{"compound": "ScZrSe3", "space_group": "P-6c2", "method": "r2SCAN", "formation energy [eV/atom]": -1.74}
{"compound": "TaAu5(10-10)", "space_group": "P-62m", "system": "8.5 Å thick layer", "method": "r2SCAN", "surface energy [J/m2]": 1.34}
{"compound": "NbW(111)", "space_group": "Fd-3m", "system": "18.5 Å thick layer", "method": "r2SCAN", "work function [eV]": 3.61}
{"compound": "PtTeCl2", "space_group": "P-1", "method": "rVV10", "electron effective mass [m_e]": 0.47}
{"compound": "Pt3TiTeSe7", "space_group": "Cm", "system": "2D sheet, 2-layer", "method": "HSE06+D3(BJ)", "remark": "doubtful", "ionization potential [eV]": 5.76}
{"compound": "Sr2Pt3NiAl4", "space_group": "C222", "system": "substitutional Hf on the Sr site, sublattice concentration 1/6", "method": "rev-vdW-DF2", "density of states within about 0.4 eV of the Fermi level [states/eV per atom]": 0.577}
{"compound": "LuSeO3F(010)", "space_group": "P2_1/m", "system": "13.8 Å thick layer", "method": "PBEsol", "ionization potential [eV]": 6.81}
{"compound": "Co2Al5", "space_group": "P63/mmc", "system": "Ge substituting for Al (next to 10 Al and 3 Co), 1 in 20", "method": "LDA", "density of states within about 0.4 eV of the Fermi level [states/eV per atom]": 0.292}
{"compound": "CuMn2Se4", "space_group": "Fd-3m", "system": "neutral antisite Mn on the Cu sublattice, 28-atom host supercell, chemical potentials taken from the elemental phases", "method": "PBEsol", "formation energy [eV]": 0.65}
{"compound": "CoGe (cobalt monogermanide)", "space_group": "Pnma", "system": "(100) slab, 8.0 Å thick layer", "method": "BEEF-vdW", "density of states within about 0.2 eV of the Fermi level [states/eV per atom]": 0.852, "spin polarisation near the Fermi level [%]": -30.08, "largest spin moment on one atom [μB]": 1.178}
{"compound": "MnFe2Ni(11-20)", "space_group": "P3m1", "system": "3.7 Å thick layer", "method": "HSE06", "density of states within about 0.2 eV of the Fermi level [states/eV per atom]": 0.208, "spin polarisation near the Fermi level [%]": 12.88, "largest spin moment on one atom [μB]": 4.322}
{"compound": "FePd3Cu(100)", "space_group": "Cmcm", "system": "3.9 Å thick layer", "method": "r²SCAN+rVV10", "magnetic moment [μB/atom]": 0.92}